According to HSEsol, of the electrons alone, at long wavelengths, CdMgGe2P4 (space group I-4) has an optical anisotropy Δn of 0.032 and a refractive index n of 2.996.
According to r2SCAN+rVV10, sulphur (space group P3221) has a density ρ of 2.24 g/cm3, an energy above the convex hull of competing phases of 22 meV atom⁻¹ and a cohesion energy of 3.03 eV/atom. When S (Fddd) is measured, the density is 2.1 g/cm³ (293 K) and the cohesive energy is 279 kJ/mol (enthalpy of atomization).
According to r2SCAN+rVV10, Au2RbAsS4 (space group I222) has a cell volume per atom of 26.2 Å^3/atom.
According to r²SCAN, Fe4MnB2P (space group I4/mcm) has a width of the hyperbolic energy window of 0.00 eV, a CIELAB chroma C*_ab of 5, a CIE 1976 lightness (L*) of 77.5, an a* (+ red, − green) of 0.00, a b* color value (+ yellow, − blue) of 5 and a smallest eigenvalue of the plasma frequency tensor of 3.46 eV.
At the r²SCAN level, the (100) surface of Ga2Fe5Si (space group I4/mmm) shows a surface energy of 1.73 J/m2.
At the an optimally tuned hybrid (PBE-based) level, AlZn2AgO4 (space group I-42m) shows a short-range HFX fraction α_SR (tuned) of 40.3 % and a mean-square spread of the Wannier orbital chosen for optimal tuning of 0.73 Å².
According to r²SCAN, Lu4Zr3O12 (space group P-1) has a compression modulus of 176 GPa.
According to time-dependent r2SCAN, AlSiP3 (space group Pnma) has a main EELS peak energy (TDDFT) of 18.8 eV.
At the r²SCAN level, ZrSi2 (space group Fddd) shows a compression modulus of 133 GPa.
According to G₀W₀@r2SCAN, TaBa2O4 (space group I4/mmm) has a quasiparticle band narrowing at the Fermi energy (G₀W₀ on top of r²SCAN) of 4 %, an occupied quasiparticle bandwidth from one-shot GW on r2SCAN of 1.33 eV and a quasiparticle renormalization factor Z at E_F from G₀W₀ on top of r²SCAN of 0.616.
According to strained cells' stresses (r2SCAN), ULu2O6 (space group P2/c) (temperature: 900, bands: hse06, carriers: electrons, doping: 19) has an input longitudinal modulus for the AMSET calculation of 265 GPa.
At the AMSET, without screening, in r2SCAN with spin-orbit coupling level, chalcopyrite lithium gallium telluride (temperature: 600, carriers: electrons, doping: 19) shows a μ_e (AMSET, 600 K) of 10 cm² V⁻¹ s⁻¹, an AMSET thermopower at n = 10¹⁹ cm⁻³ and T = 600 K of -478 μV/K and a maximum n-type power factor at 600 K (AMSET) of 12.8 μW/(cm K²).
According to r2SCAN+U, gadolinium tungstate (space group Pbcn) has a cell volume per atom of 21.9 Å^3/atom.
According to phonons alone in r2SCAN, at 300 K, Al2Zn3Ba (space group P6/mmm) (spin-orbit: if heavy) has a resistivity due to electron-phonon scattering at room temperature of 22.15 μΩ cm and a r2SCAN electron mean free path at room temperature, including any spin-orbit correction of 9.2 nm.
According to r2SCAN+U with the gap of HSE06, with independent particles, Cu11O26As6 (space group P-1) (gap: HSE06, wavelength: 248, period: 100, width: 30, height: 150) has a n (film, λ = 248 nm) of 2.09 and a film k at 248 nm of 0.52.
According to r2SCAN+rVV10, Cu3GaTe4 (space group I-42m) has a magnetic moment of 0.00 Bohr magnetons per atom.